crystal  space group  theory  Zn-site bond length averaged over the 6 nearest neighbours [Å]
S1 Sn1 Zn1  P2<sub>1</sub>/m  PBEsol  2.773
S1 Se1 Sn1 Zn1  P2/m  r2SCAN  2.661
Pb2 S6 Sn3 Zn1  C2/m  PBEsol  2.658
Zn6SSeTe4  Cm  HSE06  2.962